According to harmonic transition-state theory on optB88-vdW//rev-vdW-DF2, scission of surface-bound CCCC into surface-bound CCC and a carbon adatom on Mo(110) (remark: the same calculation in rev-vdW-DF2 missed its lab check on barriers) has a log10 of the rate constant of the forward reaction in s⁻¹ at 200 °C of -1.5, a log10 of the rate constant of the forward reaction in s⁻¹ at 300 °C of 1.0, a log10 of the rate constant of the forward reaction in s⁻¹ at 400 °C of 2.9 and a lg(k_rev/s⁻¹) at 300 °C, site-normalised, unit coverages of 0.5.
At the harmonic transition-state theory on RPBE//rev-vdW-DF2 level, HCN* → CH* + N* on Ru(0001) shows a log10 of the rate constant of the forward reaction in s⁻¹ at 200 °C of 6.6, a log10 of the rate constant of the forward reaction in s⁻¹ at 300 °C of 7.7, a log10 of the rate constant of the forward reaction in s⁻¹ at 400 °C of 8.5, a lg(k_rev/s⁻¹) at 300 °C, site-normalised, unit coverages of -1.6 and a log10 of the reactive sticking coefficient at 300 °C of 0.0.
At the harmonic transition-state theory on optB88-vdW//rev-vdW-DF2 level, CH3C(O)CHC(CH2)O* → CH2C(O)CHC(CH2)O* + H* on Rh(111) (remark: the same calculation in rev-vdW-DF2 missed its lab check on barriers) shows a log10 of the rate constant of the forward reaction in s⁻¹ at 200 °C of 9.4, a log10 of the rate constant of the forward reaction in s⁻¹ at 300 °C of 9.8, a log10 of the rate constant of the forward reaction in s⁻¹ at 400 °C of 10.2 and a lg(k_rev/s⁻¹) at 300 °C, site-normalised, unit coverages of 7.5.
At the harmonic transition-state theory on r²SCAN+rVV10//rev-vdW-DF2 level, CH2CHCHCH2O* → CH2CHCHCHO* + H* on Ir(211) (remark: the same calculation in rev-vdW-DF2 missed its lab check on barriers) shows a log10 of the rate constant of the forward reaction in s⁻¹ at 200 °C of 6.9, a log10 of the rate constant of the forward reaction in s⁻¹ at 300 °C of 7.9, a log10 of the rate constant of the forward reaction in s⁻¹ at 400 °C of 8.6 and a lg(k_rev/s⁻¹) at 300 °C, site-normalised, unit coverages of -0.9.
According to harmonic transition-state theory on r²SCAN+rVV10//rev-vdW-DF2, SiH2Br2* → SiH2Br* + Br* on the Si-terminated tetragonal MoSi2(112) surface (remark: the same calculation in rev-vdW-DF2 missed its lab check on barriers) has a log10 of the rate constant of the forward reaction in s⁻¹ at 200 °C of 9.1, a log10 of the rate constant of the forward reaction in s⁻¹ at 300 °C of 9.6, a log10 of the rate constant of the forward reaction in s⁻¹ at 400 °C of 10.0, a lg(k_rev/s⁻¹) at 300 °C, site-normalised, unit coverages of -2.8 and a log10 of the reactive sticking coefficient at 300 °C of -2.8.
According to harmonic transition-state theory on r²SCAN+rVV10//rev-vdW-DF2, AlCl* dissociation to Al* and Cl* on the Co(0001) surface (remark: the same calculation in rev-vdW-DF2 missed its lab check on barriers) has a log10 of the rate constant of the forward reaction in s⁻¹ at 200 °C of 3.9, a log10 of the rate constant of the forward reaction in s⁻¹ at 300 °C of 5.4, a log10 of the rate constant of the forward reaction in s⁻¹ at 400 °C of 6.4, a lg(k_rev/s⁻¹) at 300 °C, site-normalised, unit coverages of 10.9 and a log10 of the reactive sticking coefficient at 300 °C of 0.0.
At the harmonic transition-state theory on RPBE//rev-vdW-DF2 level, the reaction CH* → C* + H* on Si-terminated C54-TiSi2(111) shows a log10 of the rate constant of the forward reaction in s⁻¹ at 200 °C of 1.4, a log10 of the rate constant of the forward reaction in s⁻¹ at 300 °C of 3.5 and a log10 of the rate constant of the forward reaction in s⁻¹ at 400 °C of 5.0.